Calculated properties

Calculations on BrCoO6Sr [P312, No. 149] (+1% strain along the [0001] axis, no transverse cell relaxation) with DD-RSH-CAM yield a computed lowest direct band-gap energy E_dir of 4.887 eV.